Simulation summary

## Ta2GaAl (space group Cmcm)
r2SCAN results
number of electrons in occupied 5d states per Ta atom: 4.1
centroid of the occupied Ta 5d PDOS (EF = 0): -2.08 eV
number of electrons in occupied 4s states per Ga atom: 1.0
centroid of the occupied Ga 4s PDOS (EF = 0): -7.52 eV
number of electrons in occupied 4p states per Ga atom: 2.4
centroid of the occupied Ga 4p PDOS (EF = 0): -3.61 eV

## Pt5Mn (space group Cmmm)
r2SCAN results
rigidity modulus: 84.9 GPa
Young's modulus (Y): 228 GPa
negative ratio of transverse to axial strain: 0.34
density ρ: 18.9 g/cc
bulk modulus B: 239 GPa
universal elastic anisotropy (AU): 0.56

## Al2Fe3W2 (space group R3m), 57Fe Mössbauer spectrum
r2SCAN results
average Mössbauer isomer shift with respect to α-iron: -0.18 mm/s

## CuSr2Ge2O7 (space group P-42_1m)
r²SCAN shifted to the HSE06 gap results
direct-transition absorption onset at α = 1 × 10⁴ cm⁻¹: 3.82 eV
theoretical offset of the absorption onset above the band gap: 0.01 eV
direct-transition absorption onset at α = 10 × 10⁴ cm⁻¹: 3.85 eV
α_dir(589 nm): 0.00 per μm
ideal solar cell efficiency η (thickness L = 0.5 μm, direct absorption): 0.2 %

## Rb2InHCl6 (space group Cm)
HSE06 results
theoretical lowest direct bandgap: 4.86 eV
theoretical band gap with SOC: 4.79 eV

## Sc4Ga3Sn (space group Imm2)
r2SCAN results
ε′(633 nm): -0.68
imaginary dielectric function ε2(633 nm): 16

## PtPd (space group I4_1/amd)
r2SCAN results
bare intraband plasma frequency ħω_p: 6.43 eV
minimum unscreened ħω_p over polarizations: 5.94 eV
−ε′/ε″ (633 nm): 1.0
absorptance averaged over the solar spectrum in the opaque limit: 23 %
visible light transmittance of a 10 nm film: 19 %
bandwidth of hyperbolic dispersion: 0.00 eV

## La2PtP2 (space group P63/mmc)
r2SCAN results
density of states at the Fermi energy including spin-orbit interaction: 0.21 per eV per atom
E_coh (SOC): 5.57 eV atom⁻¹